Calculated properties

Compound & Space group & Case & Method & Remark & Result \\
\hline
bilayer α-In2Se3-type In2S3 with neither fourfold side at the interface, sliding from AbBcA BaCcB to AbBcA CbAaC stacking & - & biaxial strain of -2%, stacking sequence read from the bottom up, capital letters denote anions & rev-vdW-DF2 & not checked against measurements; a layer's own planes slip at some shifts, so it may keep its form only by symmetry; this method probably binds layers somewhat too strongly & E_b 16.74 meV Å⁻² \\
3C-SiC & F-43m, cubic & Co_i, N_defect = 1e20 cm^-3, charge state -1, free-carrier scattering omitted & HSE06 (partly with r²SCAN force constants) + T-matrix and Boltzmann transport & the same calculation in r2SCAN missed its lab check on dopants that give free carriers; the defect's scattering is probably a little low; may not be converged in the phonon mesh & lattice thermal conductivity κ_L at room temperature with the defect modeled as a massless force-constant perturbation 392 W m-1 K-1 \\
amorphous indium gallium zinc oxide with an atomic ratio of In:Ga:Zn = 1:4:1 & - & Ga atom (with a share of the trapped electrons; neighbours O at 1.90, 1.91 and 1.97 Å; nearest metal In at 2.93 Å; 3.04 Å from the defect) at interstitial H (charge -1; as a hydroxyl; nearest metals Ga at 2.4 Å, In at 2.7 Å, Ga at 3.0 Å, Ga at 3.3 Å and Ga at 3.4 Å) & r²SCAN & such values missed their lab check; a learned potential made the glass; metals trap two of the electrons, and in HSE06 such forms are almost never as stable as charge +1; includes a lasting rearrangement of the glass & C_Q (e²qQ/h) of ⁷¹Ga 15.0 MHz; electric field gradient asymmetry parameter 0.54 \\
monoclinic ZrO2 & - & Ru_Zr, charge -1, spin 1/2, about C1 symmetry, nucleus: Ru with 6 O at 1.99 to 2.23 Å, part of the defect and with the most spin & HSE06 & - & Voronoi atomic spin population ρ 0.867 electrons; s-orbital spin population in the atom's PAW sphere 0.004 electrons; p contribution to the site's PAW-sphere spin magnetisation 0.003 electrons; d-projected spin magnetization within the atom's PAW sphere 0.822 electrons \\
GaN & - & Cd_Ga-Mn_Ga complex, charge 0, spin 3/2, about Cs symmetry, nucleus: Ga with 4 N at 1.93 to 1.96 Å, 3.21 Å from the atom with the most spin, mean of 2 alike & DD-PBE0 on HSE06 geometries & the isotropic part lacks core polarization & isotropic hf interaction constant a of ⁶⁹Ga 30.9 MHz; Ga-69 dipolar hyperfine constant A_dip (A∥ = A_iso + 2A_dip) 1.95 MHz \\
Sr-substituted, oxygen-deficient TiO2 (α-PbO2 type, 1 Ti replaced and 1 O removed per 12 f.u.) & - & stress-free, lowest-energy arrangement identified & LDA & the same calculation in r2SCAN+rVV10 missed its lab check; the rutile cell is probably only metastable; the rutile cell is partly reconstructed; the rutile cell can't hold a distortion that may lower it; the α-PbO2-type cell is partly reconstructed; these methods wrongly put other TiO2 phases below rutile; the α-PbO2-type cell's phonons weren't tested & E_rel (rutile reference) -33.3 meV per formula unit \\
Na+Sc co-substituted rocksalt ZnO (cation-site fractions: 8.33% Na, 8.33% Sc) & - & zero external stress, random alloy modelled by one Zn40Na4Sc4O48 SQS & r²SCAN & not checked against measurements & a-axis lattice constant 4.304 angstrom \\
Q³ α-cristobalite SiO2(101) surface (4.9 SiOH nm⁻²) & - & band of the torsion of OH bonded to Si (mixed with the antisymmetric Ru-C stretch of C bonded to O and Ru; one mode per cell) at the reacting site after the step Ru(chd)(CO)3 → Ru(chd)(CO)2* + CO (chd = 1,3-cyclohexadiene), 1.6 nm² surface cell & r²SCAN+rVV10 & not checked against measurements; the product may have lower forms & out-of-plane IR intensity per cell 0.9 km/mol \\